Simulation summary

Ni5TiBSi2 (Amm2)
functional: DFT-PBE
remark: doubtful: it includes the strain energy of another functional's geometry
mixing energy relative to Ti6BSi2 and Ni6BSi2 in the P-62m structure: 60.28 meV atom⁻¹